IrBiBa2O6 in P-1 was studied in r2SCAN shifted to the HSE06 gap, where its calculated optical absorption onset relative to Eg equals 0.08 eV, its direct-transition absorption onset at α = 10 × 10⁴ cm⁻¹ equals 1.31 eV, its α at 589 nm (direct transitions only) equals 17 per μm and its η_max of an ideal 0.5 μm thick solar cell (direct transitions only) equals 30.2 %. Within r2SCAN shifted to the HSE06 gap, Na2FeS2 in Ibam is found to have a calculated optical absorption onset relative to Eg of 0.27 eV, a direct-transition absorption onset at α = 10 × 10⁴ cm⁻¹ of 2.63 eV, an α at 589 nm (direct transitions only) of 0.00 per μm and a η_max of an ideal 0.5 μm thick solar cell (direct transitions only) of 12.6 %. BaNpMoO6 in P312 was studied in r2SCAN shifted to the HSE06 gap, where its calculated optical absorption onset relative to Eg equals 0.02 eV, its direct-transition absorption onset at α = 10 × 10⁴ cm⁻¹ equals 2.43 eV, its α at 589 nm (direct transitions only) equals 0.00 per μm and its η_max of an ideal 0.5 μm thick solar cell (direct transitions only) equals 12.3 %. Within r2SCAN shifted to the HSE06 gap, Mn3Ca3N5 in P-1 is found to have a calculated optical absorption onset relative to Eg of 0.06 eV, a direct-transition absorption onset at α = 10 × 10⁴ cm⁻¹ of 1.41 eV, an α at 589 nm (direct transitions only) of 24 per μm and a η_max of an ideal 0.5 μm thick solar cell (direct transitions only) of 31.9 %.